DFT results

Ir(111) with one fcc-bound O atom per four top-layer Ir atoms (2×2 periodicity), C atom (bonded to O, and to Ir of the surface) of intact adsorbed Mo(CO)6, coverage 0.98 per nm²
functional: PBEsol ΔSCF on r²SCAN+rVV10 geometries
remark: its lab check passed, but had no case like this; partly dissociated, with a bond stretched by over 18%; at best metastable, as a reacted form is lower; a bond of the surface opens
C 1s core-level binding energy (CLBE, Fermi-level reference, aligned to one measured peak): 286.15 eV